DFT results

Crystal  Symmetry  Case  Theory  Remark  Result
Ga2Ag2Te3Se  Fmm2, #42  -  r²SCAN  -  mean distance from Se to its 4 nearest neighbours 2.556 Å
Cs4RuO4  I4/m  (001) surface, 5.9 Å film  r²SCAN  not the ground state  net magnetic moment 0.22 μB/atom
Rh5Cr  P-62m, #189  -  r²SCAN  -  formation energy -0.01 eV/atom
La3Ir7Pt2  C2/m  Ce substituting for La (16-fold site), 1 in 9  HSE  doubtful: it includes the strain energy of another functional's geometry  substitution energy -0.62 eV
La2Zn6Ge3  P-62m  -  BEEF-vdW  doubtful: it includes the strain energy of another functional's geometry  formation energy -0.43 eV/atom
TiGe(001) surface  Cmcm, #63  12.8 Å thick  r²SCAN  -  density of states within about 0.2 eV of the Fermi level 0.468 states/eV per atom
L21 AlCo2Zr(110) surface  -  10.6 Å thick  DFT-LDA  doubtful  density of states within about 0.2 eV of the Fermi level 0.676 states/eV per atom
Pt5Cu4  I4/mmm  (100) surface, 8.1 Å film  r2SCAN+D3(BJ)-ATM  -  surface energy 2.11 J/m2
platinum dialuminide (PtAl2)  -  film, in (311) orientation,, slab thickness of about 7 Å  HSE  -  computed band gap 0.00 eV
SrPdIn  P31m  neutral Pd-on-Sr antisite, 27-atom cell  HSE  -  density of states within about 0.4 eV of the Fermi level 0.416 states/eV per atom
Hf4NiSi  I422  neutral Si vacancy, 24-atom cell  HSE  -  density of states within about 0.4 eV of the Fermi level 0.779 states/eV per atom
CuC2NH2Br  -  point defect Te_Br in a sheet, dopant: Te, 25%  HSE  doubtful: a missing or small moment may come from starting with too little spin, or none  work function 4.69 eV